Calculated properties

Calculations on Li on Ga's site next to Sn on Ga's site in β-Ga2O3 [C2/m] (charge 0, spin 1/2, on the Ga site with 6 O at a mean 2.00 Å and the Ga site with 6 O at a mean 2.00 Å, about C1 symmetry, nucleus: Li with 6 O at 1.97 to 2.16 Å, part of the defect, 2.15 Å from the atom with the most spin) with HSE06 yield an isotropic HFCC of ⁷Li of -1.52 MHz, a ⁷Li dipolar hyperfine coupling T (A∥ = a_iso + 2T) of 2.53 MHz, a ⁷Li quadrupolar coupling constant CQ of -0.14 MHz and a net spin within the atom's Voronoi cell of 0.000 electrons.
Calculations on La on Hf's site next to interstitial Li in monoclinic HfO2 [P21/c] (charge +1, spin 1/2, about C1 symmetry, nucleus: Li with 4 O at 1.83 to 2.02 Å and 3 Hf at 2.58 to 2.75 Å, part of the defect, 2.8 Å from the atom with the most spin) with PBEsol on HSE06 geometries yield an isotropic HFCC of ⁷Li of -1.25 MHz, a ⁷Li dipolar hyperfine coupling T (A∥ = a_iso + 2T) of 1.33 MHz, a ⁷Li quadrupolar coupling constant CQ of -0.24 MHz and a net spin within the atom's Voronoi cell of -0.003 electrons.